DFT results

- hexagonal CrW<sub>3</sub>C<sub>2</sub>N<sub>2</sub> (P-6m2): optB86b-vdW reflectance at 589 nm 60.77 %, real part of the complex refractive index at 589 nm 3.469, k (589 nm) 3.925, real part of the complex refractive index at 193 nm 1.999, k (193 nm) 2.321
- tetragonal Fe<sub>4</sub>AlSi<sub>3</sub> (P4/mmm), -2.4% equibiaxial strain in (100): WC reflectance at 589 nm 52.42 %, real part of the complex refractive index at 589 nm 3.540, k (589 nm) 3.025, real part of the complex refractive index at 193 nm 3.121, k (193 nm) 1.819
- orthorhombic CaIrIn<sub>2</sub> (Cmcm): r2SCAN reflectance at 589 nm 52.77 %, real part of the complex refractive index at 589 nm 2.414, k (589 nm) 2.965, real part of the complex refractive index at 193 nm 1.355, k (193 nm) 1.945
- cubic ZrCoPtAl (F-43m): r2SCAN reflectance at 589 nm 50.18 %, real part of the complex refractive index at 589 nm 4.879, k (589 nm) 2.147, real part of the complex refractive index at 193 nm 2.117, k (193 nm) 2.457